Relaxed structures from a DFT study of N on Si's site near the interface of pseudomorphic Si0.75Ge0.25 on Si(001)

They can include metastable forms and reference structures, such as a clean host or a free molecule. Learned potentials proposed many of the starting structures, and made any amorphous part.

A periodic cell (Ge30NSi209, net moment 1 μB), relaxed in r2SCAN:
240
Lattice="12.174 0 0 0 12.174 0 0 0 32.9198" pbc="T T T"
Si 7.932 0.605 0.703
Si 11.592 1.859 0.711
Si 3.058 3.04 0.728
Si 6.7 4.292 0.706
Ge 10.379 5.477 0.742
Si 1.853 6.707 0.746
Si 5.483 7.934 0.728
Ge 9.138 9.148 0.725
Ge 0.656 10.318 0.705
Si 4.288 11.575 0.731
Ge 0.054 0.033 2.106
Si 3.685 1.226 2.101
Ge 7.331 2.449 2.1
Si 11.02 3.633 2.138
Si 2.43 4.857 2.084
Si 6.124 6.114 2.073
Si 9.778 7.324 2.126
Si 4.876 9.752 2.11
Si 8.491 10.987 2.108
Si 1.267 8.516 2.151
Si 7.937 6.728 3.438
Si 1.901 0.62 3.502
Si 5.493 1.807 3.487
Si 9.194 3.038 3.481
Si 0.659 4.261 3.518
Ge 4.267 5.501 3.462
Si 11.604 7.907 3.491
Si 3.077 9.189 3.529
Si 6.685 10.366 3.487
Ge 10.342 11.571 3.496
Ge 8.567 4.895 4.843
Si 7.312 8.522 4.804
Si 10.998 9.722 4.845
Si 6.108 0.017 4.875
Si 9.775 1.253 4.883
Ge 4.892 3.633 4.908
Si 0.025 6.086 4.867
Si 3.627 7.33 4.854
Si 2.529 11.047 4.922
Ge 1.302 2.418 4.953
Si 7.94 0.651 6.201
Si 1.836 6.691 6.234
Ge 5.494 7.877 6.214
Ge 9.149 9.095 6.215
Ge 0.645 10.379 6.243
Si 11.571 1.83 6.284
Si 6.746 4.268 6.251
Si 10.398 5.478 6.257
Si 3.142 3.015 6.417
Si 4.331 11.725 6.352
Si 7.412 2.468 7.538
Si 10.981 3.662 7.633
Si 2.436 4.882 7.626
Si 6.085 6.037 7.628
Si 9.721 7.258 7.624
Si 1.215 8.497 7.594
Ge 4.879 9.775 7.597
Ge 8.547 11.001 7.613
Si 0.025 0.035 7.656
Si 3.855 1.313 7.964
Si 1.857 0.613 9.024
Si 9.138 3.063 8.979
Si 0.627 4.254 9.007
Si 4.299 5.294 8.977
Si 7.882 6.7 8.975
Ge 11.553 7.915 9.006
Ge 3.024 9.085 9.013
Si 6.66 10.484 8.972
Si 10.381 11.593 9.028
N 5.027 1.755 9.285
Si 4.826 3.296 10.221
Ge 5.906 0.237 10.265
Si 8.452 4.86 10.337
Si 9.697 1.234 10.351
Si 1.214 2.425 10.379
Si 0.009 6.062 10.38
Ge 3.675 7.161 10.396
Ge 7.267 8.591 10.362
Si 10.929 9.762 10.406
Si 2.349 10.934 10.385
Si 6.615 4.144 11.631
Si 7.847 0.691 11.694
Si 3.026 3.017 11.742
Ge 10.29 5.504 11.722
Ge 11.542 1.793 11.751
Si 1.797 6.649 11.783
Si 5.48 7.859 11.771
Si 9.104 9.17 11.763
Si 0.574 10.322 11.774
Ge 4.171 11.578 11.759
Si 7.296 2.461 13.117
Si 2.436 4.84 13.129
Si 6.055 5.992 13.068
Si 9.665 7.335 13.119
Si 1.216 8.503 13.114
Si 8.449 11.002 13.077
Si 3.562 1.223 13.158
Ge 10.926 3.661 13.172
Ge 4.857 9.699 13.158
Si 12.148 12.127 13.154
Si 1.784 0.562 14.525
Ge 5.446 1.819 14.509
Si 9.067 3.07 14.53
Si 0.629 4.245 14.506
Si 4.247 5.465 14.497
Si 7.863 6.658 14.47
Ge 11.524 7.933 14.492
Si 2.994 9.103 14.533
Si 6.701 10.352 14.522
Si 10.288 11.564 14.47
Ge 9.691 1.215 15.895
Ge 1.201 2.414 15.915
Si 4.852 3.674 15.903
Si 8.488 4.884 15.893
Ge 12.173 6.063 15.91
Si 3.643 7.286 15.879
Si 7.284 8.497 15.854
Si 10.901 9.773 15.882
Si 2.402 10.931 15.894
Si 6.059 12.143 15.905
Si 5.465 7.912 17.241
Si 9.098 9.111 17.242
Si 7.855 0.587 17.288
Si 11.529 1.822 17.303
Si 3.056 3.05 17.285
Si 6.675 4.268 17.265
Si 10.306 5.459 17.277
Si 1.846 6.697 17.283
Si 0.566 10.352 17.251
Si 4.228 11.549 17.258
Si 3.644 1.209 18.63
Si 7.279 2.435 18.631
Si 10.927 3.649 18.649
Si 2.429 4.868 18.646
Si 6.071 6.094 18.625
Si 9.723 7.301 18.625
Si 1.199 8.527 18.62
Si 4.851 9.729 18.621
Si 8.493 10.933 18.627
Si 12.153 12.165 18.64
Si 1.813 0.607 19.992
Si 5.463 1.822 20.001
Si 9.104 3.035 20.004
Si 0.593 4.261 19.997
Si 4.254 5.482 20.002
Si 7.898 6.697 19.992
Si 11.552 7.908 19.987
Si 3.026 9.132 19.988
Si 6.674 10.337 19.995
Si 10.324 11.55 19.992
Si 9.723 1.207 21.358
Si 1.206 2.434 21.357
Si 4.861 3.652 21.362
Si 8.506 4.87 21.359
Si 12.164 6.088 21.358
Si 3.639 7.309 21.358
Si 7.292 8.518 21.362
Si 10.946 9.732 21.357
Si 2.428 10.958 21.357
Si 6.079 12.169 21.359
Si 7.904 0.602 22.726
Si 11.554 1.822 22.718
Si 3.033 3.045 22.721
Si 6.687 4.26 22.726
Si 10.338 5.477 22.719
Si 1.817 6.698 22.722
Si 5.467 7.913 22.724
Si 9.122 9.127 22.724
Si 0.6 10.347 22.719
Si 4.254 11.566 22.722
Si 12.17 0.001 24.084
Si 3.648 1.221 24.084
Si 7.302 2.433 24.086
Si 10.951 3.651 24.083
Si 2.429 4.872 24.085
Si 6.081 6.088 24.088
Si 9.736 7.303 24.086
Si 1.213 8.525 24.086
Si 4.867 9.742 24.087
Si 8.52 10.955 24.09
Si 1.823 0.613 25.447
Si 5.476 1.827 25.448
Si 9.129 3.043 25.45
Si 0.605 4.264 25.447
Si 4.258 5.479 25.449
Si 7.912 6.695 25.45
Si 11.563 7.915 25.449
Si 3.042 9.134 25.448
Si 6.695 10.347 25.451
Si 10.348 11.568 25.452
Si 6.09 0.002 26.812
Si 9.745 1.223 26.818
Si 1.221 2.442 26.812
Si 4.874 3.655 26.811
Si 8.523 4.869 26.814
Si 0.002 6.09 26.814
Si 3.656 7.308 26.81
Si 7.311 8.523 26.813
Si 10.961 9.742 26.814
Si 2.439 10.963 26.81
Si 7.916 0.612 28.177
Si 11.574 1.837 28.18
Si 3.051 3.05 28.175
Si 6.698 4.261 28.178
Si 10.351 5.479 28.178
Si 1.832 6.702 28.174
Si 5.486 7.911 28.171
Si 9.137 9.135 28.179
Si 0.617 10.353 28.174
Si 4.265 11.569 28.175
Si 0.017 0.009 29.536
Si 3.664 1.226 29.54
Si 7.312 2.437 29.544
Si 2.449 4.88 29.537
Si 6.092 6.088 29.541
Si 9.745 7.307 29.539
Si 1.231 8.531 29.538
Si 4.883 9.739 29.53
Si 8.532 10.964 29.543
Si 10.97 3.663 29.552
Si 1.842 0.616 30.902
Si 5.487 1.832 30.912
Si 9.14 3.045 30.908
Si 0.633 4.278 30.909
Si 4.268 5.486 30.912
Si 7.918 6.699 30.903
Si 11.577 7.917 30.894
Si 3.067 9.13 30.899
Si 6.702 10.353 30.899
Si 10.366 11.582 30.897
Si 10.973 9.748 32.237
Si 6.103 0.003 32.271
Si 9.763 1.225 32.278
Si 1.241 2.446 32.267
Si 4.875 3.66 32.277
Si 8.522 4.87 32.262
Si 0.044 6.114 32.27
Si 3.665 7.312 32.284
Si 7.289 8.522 32.259
Si 2.494 10.968 32.25

A periodic cell (Ge30NSi209, net moment 1 μB), relaxed in r2SCAN:
240
Lattice="12.174 0 0 0 12.174 0 0 0 32.9198" pbc="T T T"
Si 7.959 0.551 0.639
Si 11.545 1.836 0.682
Si 3.045 2.996 0.706
Si 6.702 4.273 0.669
Si 1.818 6.632 0.695
Si 5.473 7.874 0.713
Ge 9.151 9.082 0.72
Ge 0.599 10.257 0.685
Si 4.267 11.517 0.709
Ge 10.365 5.434 0.759
Ge 7.402 2.42 1.989
Ge 12.102 12.156 2.049
Si 3.666 1.172 2.065
Si 2.408 4.81 2.062
Si 6.106 6.057 2.08
Si 1.199 8.413 2.088
Si 4.851 9.683 2.085
Si 8.503 10.942 2.062
Si 11.002 3.584 2.165
Si 9.759 7.268 2.166
Si 5.586 1.754 3.319
Si 1.799 0.518 3.369
Si 3.019 9.008 3.427
Si 6.706 10.303 3.404
Si 9.158 3.013 3.507
Si 0.669 4.2 3.521
Ge 4.239 5.417 3.46
Si 7.896 6.683 3.473
Si 11.597 7.848 3.531
Ge 10.256 11.573 3.559
Si 2.412 10.867 4.692
Si 6.156 12.15 4.72
Ge 4.921 3.481 4.795
Si 7.292 8.521 4.797
Ge 1.251 2.281 4.896
Ge 8.494 4.853 4.897
Si 0.034 6.005 4.917
Si 3.606 7.242 4.876
Si 10.983 9.704 4.86
Si 9.624 1.266 5
Si 3.44 1.942 5.897
Si 4.178 11.798 5.872
Ge 5.423 8.046 6.207
Ge 9.12 9.119 6.217
Ge 0.661 10.337 6.239
Si 11.52 1.813 6.307
Si 6.605 4.306 6.29
Si 10.355 5.454 6.281
Si 1.887 6.485 6.31
Si 7.697 0.739 6.355
Ge 4.809 10.067 7.532
Si 5.995 6.177 7.619
Si 9.706 7.277 7.628
Si 1.25 8.425 7.59
Ge 8.55 11.053 7.62
Si 0.126 0.075 7.673
Si 10.849 3.628 7.683
Si 6.836 2.562 7.842
Si 2.47 4.722 7.923
Si 3.573 2.493 8.071
N 5.236 2.644 8.77
Si 1.94 0.906 9.032
Si 8.923 3.031 9.029
Si 7.863 6.693 8.964
Ge 11.548 7.96 9.003
Ge 2.993 9.294 8.972
Si 6.689 10.459 8.976
Si 10.428 11.648 9.021
Si 0.484 4.298 9.116
Si 4.25 5.644 9.117
Si 4.95 3.697 10.23
Si 2.398 11.152 10.341
Ge 6.152 0.064 10.435
Si 9.704 1.257 10.381
Si 8.478 4.907 10.371
Si 12.158 6.155 10.428
Ge 7.285 8.574 10.353
Si 10.96 9.824 10.401
Si 1.147 2.527 10.491
Ge 3.65 7.476 10.461
Si 3.1 3.099 11.684
Si 6.694 4.256 11.734
Si 0.621 10.44 11.738
Si 7.969 0.653 11.828
Ge 11.508 1.847 11.825
Ge 10.295 5.571 11.769
Si 1.804 6.757 11.793
Si 5.512 7.959 11.827
Si 9.127 9.216 11.755
Ge 4.234 11.636 11.769
Si 3.614 1.304 13.133
Si 7.333 2.487 13.144
Si 2.486 4.914 13.098
Si 6.074 6.085 13.13
Si 9.669 7.401 13.145
Si 1.232 8.608 13.113
Si 12.162 0.001 13.186
Ge 10.921 3.727 13.217
Ge 4.891 9.777 13.217
Si 8.536 10.992 13.178
Si 1.828 0.626 14.506
Ge 5.475 1.871 14.526
Si 0.671 4.301 14.486
Si 4.26 5.522 14.522
Si 7.882 6.734 14.517
Ge 11.545 8.007 14.496
Si 10.353 11.578 14.547
Si 9.078 3.119 14.574
Si 3.013 9.156 14.554
Si 6.737 10.407 14.578
Si 6.085 0.027 15.935
Ge 9.716 1.255 15.921
Ge 1.23 2.465 15.905
Si 4.87 3.722 15.917
Si 8.498 4.937 15.921
Ge 0.029 6.116 15.895
Si 3.652 7.336 15.901
Si 7.299 8.55 15.907
Si 10.942 9.798 15.946
Si 2.428 10.992 15.898
Si 7.881 0.63 17.314
Si 11.563 1.862 17.307
Si 3.075 3.086 17.293
Si 6.688 4.31 17.286
Si 10.337 5.501 17.276
Si 1.859 6.734 17.297
Si 5.474 7.948 17.269
Si 9.121 9.148 17.282
Si 0.611 10.39 17.279
Si 4.25 11.588 17.272
Si 3.659 1.243 18.64
Si 7.295 2.474 18.648
Si 6.078 6.126 18.646
Si 9.743 7.326 18.641
Si 1.224 8.558 18.641
Si 4.862 9.765 18.638
Si 0 0.029 18.651
Si 10.949 3.685 18.65
Si 2.441 4.898 18.653
Si 8.51 10.97 18.651
Si 1.831 0.633 20.004
Si 5.478 1.846 20.009
Si 9.126 3.064 20.008
Si 0.609 4.286 20.004
Si 4.263 5.502 20.014
Si 7.914 6.715 20.002
Si 11.571 7.934 19.999
Si 3.045 9.154 20.008
Si 6.687 10.36 20.008
Si 10.345 11.579 20.003
Si 6.087 0.014 21.366
Si 9.735 1.23 21.363
Si 1.216 2.454 21.363
Si 4.868 3.669 21.37
Si 8.518 4.887 21.367
Si 0.001 6.107 21.365
Si 3.65 7.324 21.37
Si 7.303 8.534 21.367
Si 10.957 9.753 21.364
Si 2.437 10.978 21.366
Si 7.914 0.613 22.726
Si 11.566 1.834 22.722
Si 3.042 3.054 22.727
Si 6.697 4.266 22.728
Si 10.349 5.487 22.723
Si 1.826 6.707 22.728
Si 5.48 7.919 22.728
Si 9.132 9.137 22.725
Si 0.611 10.358 22.724
Si 4.263 11.576 22.728
Si 0 0.006 24.085
Si 3.651 1.224 24.087
Si 7.303 2.435 24.086
Si 10.955 3.656 24.084
Si 2.433 4.876 24.086
Si 6.086 6.089 24.088
Si 9.739 7.308 24.086
Si 1.218 8.53 24.087
Si 4.873 9.745 24.085
Si 8.523 10.959 24.088
Si 1.828 0.606 25.447
Si 5.479 1.821 25.448
Si 9.131 3.036 25.444
Si 0.61 4.258 25.444
Si 4.262 5.473 25.446
Si 7.915 6.69 25.446
Si 11.567 7.911 25.445
Si 3.05 9.127 25.445
Si 6.697 10.344 25.448
Si 10.351 11.563 25.446
Si 9.738 1.209 26.809
Si 1.218 2.429 26.807
Si 4.867 3.644 26.807
Si 8.518 4.857 26.804
Si 0 6.081 26.804
Si 3.656 7.297 26.804
Si 7.306 8.514 26.806
Si 10.96 9.734 26.805
Si 2.442 10.95 26.805
Si 6.085 12.166 26.81
Si 7.911 0.594 28.17
Si 11.569 1.81 28.165
Si 3.046 3.027 28.17
Si 6.692 4.245 28.167
Si 10.347 5.458 28.157
Si 1.832 6.679 28.162
Si 5.483 7.895 28.168
Si 9.135 9.12 28.162
Si 0.621 10.327 28.16
Si 4.263 11.55 28.176
Si 3.652 1.201 29.538
Si 7.296 2.418 29.529
Si 10.957 3.634 29.524
Si 2.436 4.853 29.527
Si 6.087 6.066 29.533
Si 9.737 7.283 29.509
Si 1.226 8.499 29.524
Si 4.873 9.714 29.531
Si 8.521 10.939 29.529
Si 0.015 12.151 29.515
Si 1.826 0.581 30.897
Si 5.479 1.8 30.903
Si 9.126 3.026 30.878
Si 0.613 4.231 30.884
Si 4.259 5.454 30.895
Si 7.922 6.677 30.882
Si 11.568 7.865 30.862
Si 3.051 9.096 30.895
Si 6.7 10.315 30.895
Si 10.367 11.537 30.865
Si 9.76 1.193 32.214
Si 8.524 4.853 32.241
Si 0.01 6.053 32.242
Si 10.952 9.685 32.196
Si 2.458 10.927 32.248
Si 1.217 2.41 32.257
Si 4.864 3.629 32.262
Si 3.649 7.269 32.27
Si 7.286 8.479 32.257
Si 6.091 12.136 32.257

A periodic cell (Ge30NSi209, charge +1), relaxed in r2SCAN:
240
Lattice="12.174 0 0 0 12.174 0 0 0 32.9198" pbc="T T T"
Si 7.912 0.6 0.703
Si 11.561 1.857 0.721
Si 3.037 3.039 0.726
Si 6.681 4.287 0.706
Ge 10.352 5.469 0.748
Si 1.831 6.704 0.74
Si 5.468 7.931 0.723
Ge 9.115 9.126 0.744
Ge 0.614 10.322 0.727
Si 4.264 11.572 0.731
Ge 12.167 0.038 2.137
Si 3.656 1.223 2.099
Ge 7.308 2.443 2.101
Si 2.402 4.856 2.078
Si 6.106 6.111 2.069
Si 1.237 8.506 2.149
Si 4.854 9.746 2.104
Si 8.471 10.982 2.106
Si 10.979 3.626 2.151
Si 9.742 7.294 2.156
Ge 4.243 5.513 3.441
Si 1.866 0.619 3.497
Si 5.467 1.802 3.481
Si 9.155 3.025 3.507
Si 0.626 4.267 3.507
Si 7.897 6.683 3.481
Si 11.578 7.899 3.496
Si 3.052 9.178 3.516
Si 6.671 10.353 3.472
Ge 10.271 11.588 3.552
Si 3.603 7.328 4.849
Si 7.3 8.518 4.8
Si 10.982 9.721 4.846
Si 6.095 0.002 4.853
Ge 1.241 2.418 4.933
Ge 4.856 3.643 4.877
Ge 8.503 4.834 4.916
Si 12.165 6.076 4.874
Si 2.497 11.033 4.899
Si 9.675 1.27 4.97
Si 1.81 6.687 6.228
Ge 5.477 7.89 6.196
Ge 9.143 9.083 6.207
Ge 0.635 10.378 6.24
Si 7.806 0.67 6.319
Si 11.533 1.827 6.297
Si 6.644 4.207 6.337
Si 10.363 5.46 6.27
Si 4.322 11.692 6.297
Si 3.092 3.044 6.358
Si 10.874 3.628 7.648
Si 2.386 4.874 7.622
Si 6.059 6.066 7.621
Si 9.714 7.255 7.627
Si 1.213 8.499 7.588
Ge 4.891 9.783 7.594
Ge 8.587 10.993 7.61
Si 0.084 0.055 7.651
Si 3.93 1.35 7.817
Si 7.006 2.374 7.817
N 5.448 1.934 8.919
Si 1.958 0.652 9.013
Si 8.998 3.014 9.017
Si 0.564 4.239 9.002
Si 4.265 5.351 8.953
Si 7.88 6.683 8.97
Ge 11.556 7.914 9.003
Ge 3.033 9.096 8.998
Si 6.719 10.417 8.955
Si 10.43 11.601 9.026
Si 4.949 3.39 10.138
Ge 6.068 0.153 10.277
Si 9.739 1.229 10.361
Si 1.248 2.437 10.358
Si 8.479 4.873 10.354
Si 0.02 6.067 10.377
Ge 3.679 7.192 10.402
Ge 7.3 8.557 10.38
Si 10.959 9.766 10.403
Si 2.385 10.951 10.363
Si 7.935 0.676 11.741
Ge 11.59 1.798 11.746
Si 3.113 2.993 11.658
Si 6.663 4.176 11.653
Ge 10.321 5.51 11.73
Ge 4.21 11.612 11.72
Si 1.813 6.651 11.776
Si 5.498 7.861 11.772
Si 9.139 9.167 11.765
Si 0.61 10.334 11.762
Si 3.608 1.239 13.139
Si 7.324 2.464 13.118
Si 2.502 4.827 13.078
Si 6.076 6.011 13.088
Si 9.696 7.337 13.126
Si 1.243 8.511 13.106
Ge 4.901 9.718 13.14
Si 8.494 10.977 13.109
Ge 10.963 3.661 13.167
Si 0.006 12.129 13.15
Si 1.821 0.572 14.507
Ge 5.478 1.826 14.51
Si 9.101 3.074 14.527
Si 0.685 4.238 14.474
Si 4.27 5.467 14.496
Si 7.894 6.667 14.477
Ge 11.556 7.94 14.492
Si 3.024 9.121 14.515
Si 6.729 10.355 14.532
Si 10.331 11.565 14.483
Ge 9.715 1.219 15.896
Ge 1.233 2.417 15.904
Si 4.876 3.678 15.904
Si 8.516 4.886 15.892
Ge 0.043 6.058 15.888
Si 3.669 7.299 15.867
Si 7.306 8.498 15.863
Si 10.932 9.771 15.89
Si 2.43 10.941 15.884
Si 6.082 12.148 15.908
Si 5.484 7.913 17.242
Si 9.123 9.116 17.246
Si 0.597 10.359 17.25
Si 7.878 0.591 17.289
Si 11.557 1.827 17.296
Si 3.079 3.053 17.285
Si 6.701 4.271 17.264
Si 10.342 5.46 17.263
Si 1.872 6.706 17.275
Si 4.25 11.553 17.257
Si 3.662 1.212 18.631
Si 7.298 2.438 18.632
Si 10.95 3.653 18.643
Si 2.45 4.875 18.64
Si 6.089 6.095 18.626
Si 9.748 7.3 18.617
Si 1.219 8.531 18.618
Si 4.868 9.731 18.621
Si 8.511 10.936 18.629
Si -0.001 12.17 18.637
Si 1.829 0.611 19.993
Si 5.48 1.825 20.001
Si 9.124 3.039 20
Si 0.612 4.267 19.993
Si 4.271 5.483 20.002
Si 7.918 6.698 19.987
Si 11.57 7.912 19.984
Si 3.042 9.134 19.989
Si 6.689 10.339 19.995
Si 10.342 11.555 19.99
Si 9.736 1.21 21.357
Si 1.218 2.438 21.355
Si 4.871 3.653 21.363
Si 8.519 4.871 21.357
Si 0.002 6.091 21.357
Si 3.651 7.309 21.359
Si 7.305 8.518 21.36
Si 10.957 9.734 21.355
Si 2.438 10.959 21.357
Si 6.09 12.17 21.36
Si 7.914 0.604 22.725
Si 11.564 1.826 22.717
Si 3.042 3.047 22.723
Si 6.697 4.261 22.726
Si 10.347 5.48 22.719
Si 1.826 6.699 22.723
Si 5.478 7.913 22.723
Si 9.131 9.129 22.722
Si 0.609 10.349 22.719
Si 4.262 11.567 22.723
Si -0.001 0.002 24.084
Si 3.651 1.22 24.086
Si 7.305 2.433 24.086
Si 10.955 3.652 24.083
Si 2.432 4.872 24.087
Si 6.085 6.088 24.088
Si 9.738 7.304 24.086
Si 1.216 8.525 24.086
Si 4.871 9.741 24.086
Si 8.524 10.955 24.09
Si 1.824 0.612 25.449
Si 5.477 1.827 25.449
Si 9.131 3.043 25.449
Si 0.606 4.263 25.45
Si 11.564 7.915 25.45
Si 3.043 9.133 25.449
Si 4.259 5.479 25.45
Si 7.913 6.696 25.451
Si 6.695 10.348 25.451
Si 10.349 11.569 25.452
Si 6.084 0.001 26.814
Si 9.74 1.221 26.818
Si 1.215 2.438 26.815
Si 4.868 3.653 26.813
Si 8.519 4.868 26.814
Si 12.171 6.089 26.815
Si 3.65 7.306 26.812
Si 7.305 8.523 26.815
Si 10.956 9.741 26.815
Si 2.434 10.96 26.812
Si 7.91 0.611 28.177
Si 11.566 1.832 28.184
Si 3.043 3.047 28.177
Si 6.692 4.26 28.178
Si 10.344 5.478 28.178
Si 1.825 6.7 28.177
Si 5.477 7.913 28.175
Si 9.129 9.135 28.179
Si 0.609 10.351 28.177
Si 4.257 11.569 28.179
Si 0.001 0.001 29.542
Si 3.649 1.223 29.544
Si 7.299 2.434 29.544
Si 2.435 4.875 29.54
Si 6.081 6.086 29.541
Si 9.733 7.304 29.539
Si 1.218 8.526 29.543
Si 4.867 9.738 29.537
Si 8.52 10.962 29.543
Si 10.958 3.659 29.552
Si 1.824 0.613 30.909
Si 5.473 1.83 30.912
Si 9.126 3.042 30.907
Si 0.616 4.272 30.913
Si 4.255 5.484 30.911
Si 7.905 6.697 30.903
Si 11.561 7.911 30.897
Si 3.047 9.131 30.909
Si 6.689 10.352 30.901
Si 10.348 11.572 30.906
Si 10.947 9.733 32.249
Si 6.083 0 32.272
Si 9.742 1.221 32.279
Si 1.216 2.44 32.275
Si 4.857 3.657 32.277
Si 8.503 4.866 32.261
Si 0.021 6.106 32.273
Si 3.648 7.308 32.284
Si 7.274 8.52 32.259
Si 2.461 10.967 32.265
